{"compound": "trigonal Pd2Ag7", "space_group": "P-31m", "system": "Mg atom occupying an Ag lattice site (next to 10 Ag and 2 Pd), 1 in 21", "method": "PET-OMat-S (machine-learned potential)", "ΔE_sub [eV]": -0.89}
{"compound": "trigonal ditantalum nitride", "space_group": "P-31m", "system": "Bi atom occupying a Ta lattice site, 1 in 18", "method": "PBEsol", "ΔE_sub [eV]": 5.11}
{"compound": "Ta4ZnC2P", "space_group": "P-6m2", "system": "Ge substituting for C, 1 in 8", "method": "r2SCAN", "ΔE_sub [eV]": 4.07}
{"compound": "monoclinic InAl7N8", "space_group": "Pm", "system": "As atom occupying a N lattice site (site 5 of 8), 1 in 16", "method": "HSE06", "ΔE_sub [eV]": 5.40}
{"compound": "tetragonal LaTi2Rh2", "space_group": "I4/mmm", "system": "Lu atom occupying a La lattice site, 1 in 5", "method": "BEEF-vdW", "remark": "doubtful: it includes the strain energy of another functional's geometry", "ΔE_sub [eV]": 0.19}
{"compound": "UWB4", "space_group": "Cmmm", "system": "Zr substituting for U, 1 in 4", "method": "SevenNet-l3i5 (machine-learned potential)", "ΔE_sub [eV]": -0.47}
{"compound": "tetragonal Cu2HgSnTe4", "space_group": "I-42m", "system": "Mn atom occupying a Hg lattice site, 1 in 4", "method": "r2SCAN", "ΔE_sub [eV]": -0.72}
{"compound": "tetragonal SrAl2Te4", "space_group": "P4/nbm", "system": "Pb atom occupying an Al lattice site (site 2 of 2), 1 in 8", "method": "vdW-DF", "remark": "doubtful: it includes the strain energy of another functional's geometry", "ΔE_sub [eV]": 1.60}